Computed values

Calculations on TeCl2F2 (space group C2/c) with r²SCAN+D4 yield a magnetization M of 0.00 μB per atom.
Calculations on AlAsO$_4$ (space group P3$_1$21, trigonal) with r²SCAN+rVV10 yield a magnetization M of 0.00 μB per atom.
Calculations on HfAgRbTe$_3$ (space group Cmcm, orthorhombic) with r²SCAN+rVV10 yield a magnetization M of 0.00 μB per atom.
Calculations on KCo$_4$P$_3$O$_{12}$ (space group Pnnm, orthorhombic) with r²SCAN+U (remark: the magnetic order is undecided) yield a magnetization M of 0.30 μB per atom.
With r²SCAN+rVV10, we obtain for PbHgNa$_2$ (space group Cmcm, orthorhombic) a magnetization M of 0.00 μB per atom.
Calculations on SnRuZrLi (space group F$\bar{4}$3m, cubic) with r²SCAN yield a magnetization M of 0.00 μB per atom.
With r²SCAN, we obtain for Th$_2$S (space group R$\bar{3}$m, rhombohedral) a magnetization M of 0.00 μB per atom.
Calculations on YCsO$_2$ (space group P6$_3$mc, hexagonal) with r²SCAN yield a magnetization M of 0.00 μB per atom.
Calculations on RuCoSrAs$_2$ (space group I$\bar{4}$m2, tetragonal) with r²SCAN yield a magnetization M of 0.00 μB per atom.
With r²SCAN, we obtain for Cu$_{41}$Ni$_{10}$Zr$_{12}$Sc$_2$ (space group P$\bar{6}$, hexagonal) a magnetization M of 0.00 μB per atom.
Calculations on SnCuLa$_3$O$_7$ (space group P6$_3$, hexagonal) with r²SCAN yield a magnetization M of 0.00 μB per atom.
Calculations on Ba3Ga2Al3 (space group P63/mmc) with r²SCAN+rVV10 yield a magnetization M of 0.00 μB per atom.
With HSE, we obtain for NbKN$_2$ (space group Pna2$_1$, orthorhombic) a magnetization M of 0.00 μB per atom.
Calculations on NbAlSrO$_5$ (space group C2/c, monoclinic) with r²SCAN yield a magnetization M of 0.00 μB per atom.
With GGA-PBE, we obtain for Pd$_2$LaB$_2$C (space group I4/mmm, tetragonal) a magnetization M of 0.00 μB per atom.
With r²SCAN, we obtain for La$_3$SiH$_4$ (space group P4/mmm, tetragonal) a magnetization M of 0.00 μB per atom.